Simulation summary

When Mn_Si in 3C-SiC is calculated with r²SCAN with HSE06 band edges (remark: less sure for a partly filled d or f shell; this method missed its lab check), the ε(0/+) − Ev is 1.54 eV, the Ec − ε(0/+) is 0.68 eV, the ε(−/0) − Ev is 2.00 eV and the Ec − ε(−/0) is 0.22 eV.

We ran r²SCAN+rVV10//rev-vdW-DF2 on adsorbed Ta(C2H5)F4 + adsorbed H → adsorbed TaF4 + adsorbed C2H6 on Al-terminated Al3Ta(110) (remark: the same calculation in rev-vdW-DF2 missed its lab check; a lower minimum lies just before the saddle) and found that its activation energy relative to the separately adsorbed reactants is 0.45 eV.

When Cr_Si in α-quartz SiO2 [P3_221, no. 154] is calculated with HSE (remark: a charge may not be stable; the carriers may be the host's own; this method missed its lab check), the maximum stable charge state is 2 e.

When MoO2Cl2 adsorbed on a full inhibitor layer of (dimethylamino)trimethylsilane (bound by SiMe3(NMe2) + H* → SiC3H9* + C2H7N; 2.5 per nm²) on OH-terminated amorphous HfO2 (6.7 OH nm⁻²) (in-plane cell area 1.19 nm²) is calculated with transition-state theory on rev-vdW-DF2//r²SCAN+rVV10 (remark: not checked against measurements; one patch of a glass that a learned potential made; with estimated vibrations), the Ea(molecular desorption, 400 °C) in the Arrhenius rate law is 0.78 eV, the log10 of the molecular desorption rate constant in s⁻¹ at 250 °C is 10.3, the log10 of the molecular desorption rate constant in s⁻¹ at 400 °C is 12.0 and the log10 of the molecular desorption rate constant in s⁻¹ at 550 °C is 13.0.

We ran RPBE//rev-vdW-DF2 on Ti(N(CH3)2)2Cp(NH) adsorbed on N/Ti-terminated TiN(100) (remark: the same calculation in rev-vdW-DF2 missed its lab check; some starts fell apart, so it may be short-lived) and found that its ΔE_form (ref. Ti(s), CH4(g), NH3(g), H2(g)) is 10.14 eV.

We ran RPBE on interstitial N at the coincidence interface of B20 CoSi(001) with O-terminated α-quartz SiO2(0001) (one solute atom per 1.54 nm², matched at 8:7 surface cells, rotated by 0°, SiO2 strained by 2.9% and 1.8%) (remark: not checked against measurements; an idealized interface, with no sites tried inside the SiO2; the partner has distorted; the host has moments that may be an artifact; the interface was relaxed in a higher electronic state) and found that its interstitial segregation energy from bulk CoSi at the lowest-energy segregation site (negative if exothermic) is -3.12 eV.

We ran r²SCAN+rVV10 on the reaction O-H* + TiCl4 → O-TiCl3* + HCl on amorphous RuO2 film on Ru(0001) bearing 3.8 OH/nm² (model of the native oxide on Ru) (in-plane cell area 1.57 nm²) (remark: not checked against measurements; a structure isn't fully relaxed; one patch of a glass that a learned potential made; other bonds change too) and found that its E(adsorbed products) − E(separated reactants) is -1.11 eV and its ΔEr for non-interacting reactants going to non-interacting products is -0.79 eV.

When the reaction Hf(NO3)4 → HfN4O12* (with its ring open) at a full inhibitor layer of aniline (bound by aniline → C6H6N* + ½ H2; 5.4 per nm²), less one molecule per cell, on clean Cu(111) surface (in-plane cell area 1.48 nm²) is calculated with optB88-vdW//r²SCAN+rVV10 (remark: not checked against measurements; from a constrained structure, not a true saddle; the top may be a constrained point on the way into the layer), the TS energy relative to separated reactants is 1.38 eV.

We ran GGA-PBEsol on the 180° polarization domain wall on (31-40) in wurtzite-structure ZnO (stepped IDB* (a kink each 3½ cells), propagating through movement of those kinks, under +4% c-plane biaxial strain) (remark: not checked against measurements) and found that its areal energy density of the domain wall is 131.1 mJ/m², its ΔE‡ for a one-step displacement of the whole domain wall, per wall area is 32.9 mJ/m² and its polarization change from one side of the DW to the other is 137.0 μC cm⁻².

We ran r²SCAN with HSE06 band edges on Ga on Cu's site in Cu2O [Pn-3m] (remark: spin-orbit coupling matters here, and is left out) and found that its ε(0/+) − Ev is 0.89 eV and its Ec − ε(0/+) is 1.14 eV.

When the reaction in which H2O2 oxidizes the Si-Si bond of the silicon model cluster SiH2(OH)-SiH(SiH3)2 in water (explicit solvation by 3 extra waters, 1 molar etchant, oxidation in more than one elementary step) is calculated with ωB97M-V/C-PCM//B3LYP-D4 (remark: this method missed its lab check), the G_rel of the reactant complex (RC) at 25 °C, with the infinitely separated reactants set to zero is 30.1 kJ mol⁻¹, the relative Gibbs energy of intermediate 1 (adduct, 25 °C, separated reactants = 0) is 77.0 kJ mol⁻¹, the Gibbs free energy of TS2 (2 H transfers) relative to the separated reactants at 25 °C is 79.0 kJ mol⁻¹, the G(INT2, adduct) − G(separated reactants) at 25 °C is 39.4 kJ mol⁻¹, the Gibbs energy of the third transition state relative to the separated reactants (Si-O forms, Si-Si breaks, O-O breaks and H transfer, 25 °C) is 90.8 kJ/mol and the ΔG of the product complex vs. separated reactants (25 °C) is -498.7 kJ mol⁻¹.

When an O atom (bonded to 1 In, 1 Ga and 1 Zn; 3.61 Å from the defect) at an O vacancy (charge +2; the missing O was bonded to 2 In, 1 Ga and 1 Zn; nearest metals In at 2.1 Å, Ga at 2.2 Å, Zn at 2.5 Å, Zn at 3.6 Å and In at 3.6 Å) in amorphous InGaZnO_x (In/Ga/Zn molar ratio 1/3/2) is calculated with HSE06 on r²SCAN geometries (remark: such values missed their lab check; a learned potential made the glass), the C_Q (e²qQ/h) of ¹⁷O is 4.66 MHz.

When gaseous 2-C5F8 (name: octafluoro-2-pentyne) is calculated with binary-encounter-Bethe (BEB) theory on Hartree-Fock orbitals with an ωB97M-V threshold (remark: not checked against measurements), the electron energy E_max at peak ionization cross section is 118 eV.

When one Ar atom in GeS2 glass (site of lowest insertion energy in one supercell, nearest atom of the unperturbed glass 3.58 Å from its center, tightest contact Ar–S 3.61 Å, thermal motion neglected) is calculated with r²SCAN+rVV10 (remark: a learned potential made the glass), the highest harmonic frequency from the guest-only partial Hessian is 40 cm-1 and the 2nd highest guest harmonic frequency in the frozen-host approximation is 30 cm-1.

When aqueous [Ga(H3SiO4)2(H2O)4]⁺ (octahedral, singlet, ligand bound by 2 O, protonated at O ×6; ligand, in any protonation state: silicate) is calculated with ωB97M-V/SMD//B3LYP-D4 with 12 explicit outer waters, the total intrinsic atomic orbital (IAO) charge on the outer waters is 0.57 e.

When MoCl5 adsorbed on a full inhibitor layer of butyl(dimethylamino)dimethylsilane (bound by SiMe2(nBu)(NMe2) → SiC8H20N* + ½ H2; 2.0 per nm²) on bare W(110) (1.48 nm² cell) is calculated with transition-state theory on r²SCAN+rVV10 (remark: not checked against measurements; the inhibitors move aside, over an unknown barrier; with estimated vibrations), the Ea(molecular desorption, 400 °C) in the Arrhenius rate law is 5.76 eV, the log₁₀ of the Arrhenius prefactor for desorption of the intact molecule, in s⁻¹, at 400 °C is 18.7, the log10 of the molecular desorption rate constant in s⁻¹ at 250 °C is -36.9, the log10 of the molecular desorption rate constant in s⁻¹ at 400 °C is -24.5 and the log10 of the molecular desorption rate constant in s⁻¹ at 550 °C is -16.6.

We ran DD-PBE0 on molecular O2 at an interstitial site in a-In-Zn-O (In:Zn atomic ratio 2:1) (at a site beside a void where it rests at charge 0 as a triplet O2 molecule, with O bonded to Zn at 2.20 Å, and O bonded to Zn at 2.22 Å, Fermi level at the conduction band minimum, against O2 gas) (remark: a learned potential made the glass; not checked against measurements, and a related check on crystals missed; without dispersion; one site in one model; includes a lasting rearrangement of the glass) and found that its E^f (q = -1) is 0.38 eV.

When the (101) surface of Ni2Si [Pnma] (outer planes as cut: Ni/Ni/Si/Ni at depths of 0.0/0.1/0.3/0.6 Å, axes: 5.0 × 3.7 × 7.0 Å) is calculated with optB88-vdW//rev-vdW-DF2 (remark: not checked against measurements), the electron work function is 4.9 eV. Experiment gives Ni2Si (Pnma) a work function of 4.94 eV.

When an O atom (bonded to 1 In, 1 Ga and 2 Zn; 3.45 Å from the defect) at interstitial H (charge -1; as H on metal; nearest metals Zn at 1.6 Å, Zn at 2.0 Å, Zn at 2.6 Å, Ga at 3.1 Å and Ga at 3.2 Å) in low-density amorphous structure of InGaZnO4 at 5.53 grams per cubic centimetre is calculated with r²SCAN (remark: not checked against measurements; a learned potential made the glass; usually not the lowest form at this charge; without the cell's charged background, about 0.2 eV higher per unit of positive charge; with the core hole its sign may differ), the O 1s XPS binding energy shift (initial-state approximation) referenced to the mean of all O sites in the defect-free film is -0.65 eV and the ΔEB(O 1s, initial state) with respect to the same site in the defect-free cell is -0.07 eV.

We ran r²SCAN+rVV10 on the reaction Si-H + CH3OH → Si-OCH3 + H2 of one molecule with one Si-H bond in hydrogenated amorphous silicon nitride (SiN:H) with 20% H (modelled as Si44N62H26) (at one 1.48 Å bond picked for a low transition state, with the attacked Si bonded to 1 H and 3 N, and the leaving H to 1 Si) (remark: the glass is a bond-switching model) and found that its zero-point correction ΔE_ZPE for the intact molecule adjacent to the bond before reaction (vs. isolated molecule and pristine glass) is 0.03 eV, its ΔZPE‡ relative to the separated gas molecule and glass host is -0.08 eV and its vibrational zero-point term in the reaction energy (starting from the free molecule and the gas-free glass, ending with the by-product as free gas) is -0.20 eV.

We ran r²SCAN on molecular O2 at an interstitial site in a-In-Zn-O (In:Zn atomic ratio 1:1) (charge state 0, S = 1 O2 molecule, metal coordination number 0 for both O atoms) (remark: a learned potential made the glass) and found that its length of the O-O bond is 1.223 Å, its highest harmonic frequency from a partial Hessian of the defect atoms only is 1450 cm-1 and its avg. Bader charge per atom of that O is -0.12 e.

When C54 TiSi2(001) with 8.3 O atoms per nm², deposited at random and annealed (mean of 2 samples, 157 Å² surface cell, with a the shortest axis and c the longest) is calculated with r²SCAN (remark: the bare face reconstructs in this cell), the d(Si–O), mean over bonds between added atoms and substrate is 1.75 Å and the d(Ti–O), mean over bonds between added atoms and substrate is 2.12 Å.

We ran HISS on P_O in MgO (net spin moment: 0 μB for charge +5, 1 μB for charge +4) (remark: it has rearranged away from the named sites; one charge is never the lowest (negative U); an unsure charge correction; this method missed its lab check) and found that its ε(4+/5+) − Ev is 2.73 eV and its Ec − ε(4+/5+) is 5.08 eV.

We ran ωB97M-V//ωB97X-D3(BJ) on the gas-phase dissociation Mo(CO)3(PMe3) → Mo(CO)2(PMe3) + CO (remark: not checked against measurements) and found that its BDE at 0 K is 1.78 eV.

When gaseous B(CF3)3 is calculated with PBE0-D3(BJ), the molecular dipole moment is 0.01 D, the HOMO energy, E_HOMO is -10.88 eV, the calculated H-L gap is 6.81 eV, the vibrational zero-point energy is 124.0 kJ mol⁻¹, the standard molar entropy at 298 K is 458 J/(mol K) and the harmonic wavenumber of the most intense infrared absorption is 1159 cm-1.

When gaseous Zn(nPr) (name: propylzinc) is calculated with ωB97M-V without VV10//ωB97X-D3(BJ) (remark: not checked against measurements), the orientationally averaged static electronic polarizability is 12.1 Å3.

When the gas-phase dissociation SiMe(OMe)3 → Si(OMe)3 + CH3 is calculated with PBE0-D3(BJ)//ωB97X-D3(BJ) (remark: not checked against measurements), the BDE at 0 K is 3.99 eV.

We ran HSE on Na_i in t-ZrO2 and found that its Na–O nearest-neighbour bond length for charge +1 is 2.17 Å and its Na–O nearest-neighbour bond length for charge 0 is 2.18 Å.

We ran GGA-PBEsol on anatase TiO2:Lu (2 Lu replacing Ti, 1 O vacancy, 16-formula-unit cell) (stress-free P1 structure, lowest-energy arrangement identified, parent anatase axes, a ≤ b) (remark: not checked against measurements; functionals disagree on whether it's polar; includes local shifts around the defects) and found that its average Ti polar off-centering along a is 0.006 Å, its mean Ti polar displacement along the b axis is 0.013 Å and its mean Ti polar displacement along the c axis is 0.006 Å.

We ran HSE06 on r²SCAN geometries on a Zn atom (bonded to 3 O and 1 H; to 3 O without the defect; 1.73 Å from the defect) at interstitial H (charge -1; as H on metal; nearest metals Zn at 1.6 Å, Zn at 1.7 Å, Zn at 3.2 Å, Zn at 3.2 Å and Zn at 3.2 Å) in amorphous Ga-Zn-O with Ga:Zn = 1:5 (remark: such values missed their lab check; a learned potential made the glass; usually not the lowest form at this charge) and found that its ⁶⁷Zn quadrupole coupling constant (C_Q) is -20.8 MHz.

When an adatom of Au on free-standing monolayer PdSe2 (pentagonal) is calculated with rev-vdW-DF2 (remark: depends on the cell's size; not checked against measurements), the E^f[D^0] with fcc Au as the Au reservoir is 1.64 eV.

When an interstitial C atom at the Σ9 (221)[1-10] symmetric tilt boundary of CsCl-structured RuAl (energetically preferred site, 0.80 nm² of boundary area per solute atom) is calculated with r²SCAN, the nearest Ru neighbour distance from the C solute is 1.99 Å, the nearest Al neighbour distance from the C solute is 2.07 Å, the Bader charge of the carbon solute is -1.28 e and the atomic volume of the C solute (Voronoi) is 9.6 Å3.